According to r2SCAN meta-GGA, Fe3Al2O2N [I-4m2] has an energy of formation of -1.38 eV/atom. At the GW (G0W0@r2SCAN) level, Sr2C3 [C2/m] (start: r²SCAN) shows a calculated band gap of 1.93 eV.